oxygen vacancy near the SiO₂/Si(110) interface, 0.7 Å into the amorphous SiO2 from interface 1, total charge 0, reaction: Si-Si + H2 → Si-H + H-Si by HISS + transition-state theory with a kT/h prefactor (remark: one path at one site in one model; may include a change elsewhere in the stack; not checked against measurements) -> log10 of the forward rate constant (s⁻¹) from the ZPE-corrected barrier at 125 °C -6.7, log10 of the forward rate constant (s⁻¹) from the ZPE-corrected barrier at 400 °C 1.6, common logarithm of the zero-point-corrected back-reaction rate in s⁻¹ at 125 °C -20.8, common logarithm of the zero-point-corrected back-reaction rate in s⁻¹ at 400 °C -6.8